[r²SCAN] YNi2 (P6/mmm, #191): formation energy = -0.34 eV/atom
[r²SCAN] Cs3AgTeSe (R3c): bulk modulus = 13 GPa, shear modulus = 4 GPa, Young's modulus = 10 GPa
[r2SCAN+U] copper(II) hexafluorotitanate (CuTiF6) (P21/c, #14): volume = 12.8 Å³/atom
[HSE] SrCuF5 (C2/c, #15): formation energy = -2.61 eV/atom